Simulation summary

Formula; System; Method; Remark; Result
magnesium-doped Hf0.5Zr0.5O2 in the polar Pca2_1 phase, Mg on 3.12% of cation sites with compensating V_O on 1.56% of O sites; (111) film, -3% biaxial strain, Zr16Hf15MgO63 SQS cell, homogeneous polarization switching via Pbcm with O crossing the cation planes; HSE06 on r2SCAN+rVV10 geometries; -; computed band gap (at the transition state) 5.13 eV
layered hexagonal (held flat) GaN with Sc on 66.7% of the cation sites; stress-free, one quasi-random Sc32Ga16N48 cell; DFT (LDA); the same calculation in HSE06 missed its lab check; computed band gap (counting any defect levels) 1.02 eV
antipolar o-ZrO2 (Pbca) with Ce substituted at 37.5% of the cation sites; no applied stress, one SQS realization with cell contents Zr20Ce12O64; HSE06 on r2SCAN+rVV10 geometries; "not checked against measurements; the antipolar phase is strongly distorted"; computed band gap (counting any defect levels) 3.69 eV
rs-AlN doped with 18.8 cat.% Ca and compensated by V_N on 6.25% of the N sites; no applied stress, one SQS realization with cell contents Al39Ca9N45; HSE06 on r2SCAN+rVV10 geometries; this method missed its lab check; computed band gap (counting any defect levels) 2.86 eV
Sc-doped, O-deficient Pca2_1 Hf0.5Zr0.5O2 with Sc on 6.25% of cation sites and O vacancies on 1.56% (charge-compensating) plus 3.12% (uncompensated) of the O sites; cell relaxed to zero stress, single Hf15Zr15Sc2O61 SQS, all units switched together through Pbcm, oxygen penetrating the cation planes; HSE06 on r2SCAN+rVV10 geometries; -; computed band gap (at the transition state) 1.68 eV
monoclinic (P21/c) Hf0.5Zr0.5O2 with Y on 6.25% and Ge on 3.12% of cation sites and compensating vacancies on 1.56% of O sites; no applied stress, one SQS realization with cell contents Zr15Hf14Y2GeO63; r2SCAN+rVV10; not checked against measurements; computed band gap (counting any defect levels) 4.19 eV
polar orthorhombic (Pca21) ZrO2 with Sn on 12.5% of the cation sites; no applied stress, one SQS realization with cell contents Zr28Sn4O64; DFT-HSE06; not checked against measurements; computed band gap (counting any defect levels) 5.46 eV
(Mg, Ti) co-doped layered hexagonal AlN with 4.17% Mg and 4.17% Ti on the cation sites, layers held flat; no applied stress, one SQS realization with cell contents Al44Mg2Ti2N48; HSE06 on r2SCAN+rVV10 geometries; this method missed its lab check; computed band gap (counting any defect levels) 3.09 eV
180° domain wall on (010) in polar orthorhombic (Pca21) ZrO2; with the tetragonal pattern reversed and the polar layers shifted by half a cell, strained across the polar axis by 0% along a and -3% along b; r2SCAN+rVV10; not checked against measurements; "computed band gap (of a single domain, on the supercell's k-mesh) 4.34 eV; computed band gap (with the walls, on the supercell's k-mesh) 4.19 eV; VBM position relative to the single-domain VBM 0.12 eV; CBM shift with respect to the single domain -0.03 eV"
P21/c monoclinic phase of HfO2 with Ce dopants occupying 6.25% of cation sites; coherent with the (001) plane of the polar phase at -3% biaxial strain, in its own most stable orientation, one SQS supercell (Hf30Ce2O64); HSE06 on r2SCAN+rVV10 geometries; not checked against measurements; computed band gap (counting any defect levels) 4.36 eV
ilmenite-type CaHfO3; stress-free, space group R-3; HSE06 on r2SCAN+rVV10 geometries; "not checked against measurements; the ilmenite-type cell's phonons weren't tested"; computed band gap 6.72 eV
RbTaO3 with the ilmenite structure; R-3 structure at its equilibrium lattice parameters; HSE06 on r2SCAN+rVV10 geometries; "not checked against measurements; the ilmenite-type cell's phonons weren't tested"; computed band gap 6.04 eV
O-deficient orthorhombic Pca2_1 Hf0.5Zr0.5O2 with uncompensated vacancies on 6.25% of the O sites; no applied stress, one SQS realization with cell contents Hf16Zr16O60; DFT-r2SCAN; not checked against measurements; computed band gap (counting any defect levels) 1.55 eV
monoclinic ZrO2 in P21/c symmetry with an Ge fraction of 6.25% on the cation sites, dopants occupying neighbouring cation planes in turn, the planes normal to c of the polar phase; no external stress, supercell composition Zr30Ge2O64; DFT-HSE06; not checked against measurements; computed band gap (counting any defect levels) 5.28 eV
monoclinic (P21/c) ZrO2 with La on 6.25% of the cation sites and compensating vacancies on 1.56% of the O sites; clamped to the polar phase's (001) plane at +1% biaxial strain, in its own lowest orientation, one quasi-random Zr30La2O63 cell; HSE06 on r2SCAN+rVV10 geometries; not checked against measurements; computed band gap (counting any defect levels) 5.03 eV
polar orthorhombic (Pca21) ZrO2 with Ce on 12.5% of the cation sites, with the dopants filling adjacent cation planes in turn, normal to the polar phase's c axis; stress-free, Zr28Ce4O64 cell; HSE06 on r2SCAN+rVV10 geometries; not checked against measurements; computed band gap (counting any defect levels) 3.87 eV